Calculated properties

| Formula | Symmetry | System | Theory | Lowest optical phonon at the zone centre (negative if imaginary) [cm⁻¹] |
|---|---|---|---|---|
| GeSiSn | P-3m1 | +1.8% shear strain between [11-20] and [1-100] | hybrid DFT (HSE06) | 44.69 |